| compound | case | method | remark | minimum Cr-F distance [Å] |
|---|---|---|---|---|
| gaseous CrF5⁺ | singlet, in loosely held pieces, cation of: chromium pentafluoride | ωB97X-D3(BJ) | a ground state's spin is unsure | 1.634 |